r2SCAN+U run on MnZr(BO3)2 in R-3, temperature: 300 (remark: without scattering by spins) finished: lattice thermal conductivity in its best direction at 300 K by the Boltzmann equation in r2SCAN+U = 7.32 W/(m K), mean lattice thermal conductivity with one isotope of each element at 300 K by the Boltzmann equation in r2SCAN+U = 6.88 W/(m K), lattice thermal conductivity along a at 300 K by the Boltzmann equation in r2SCAN+U = 7.32 W/(m K), lattice thermal conductivity along b at 300 K by the Boltzmann equation in r2SCAN+U = 7.32 W/(m K), lattice thermal conductivity along c at 300 K by the Boltzmann equation in r2SCAN+U = 5.56 W/(m K)
r2SCAN+U run on Cu2AgNaO4 in C2/m, temperature: 300 finished: lattice thermal conductivity in its best direction at 300 K by the Boltzmann equation in r2SCAN+U = 27.04 W/(m K), mean lattice thermal conductivity with one isotope of each element at 300 K by the Boltzmann equation in r2SCAN+U = 10.89 W/(m K), share of the heat-carrying phonons' scattering that is by four-phonon collisions at 300 K by the Boltzmann equation in r2SCAN+U = 15.8 %, free path beyond which half of the heat is carried at 300 K by the Boltzmann equation in r2SCAN+U = 14.9 nm, lattice thermal conductivity along a at 300 K by the Boltzmann equation in r2SCAN+U = 2.30 W/(m K), lattice thermal conductivity along b at 300 K by the Boltzmann equation in r2SCAN+U = 27.04 W/(m K)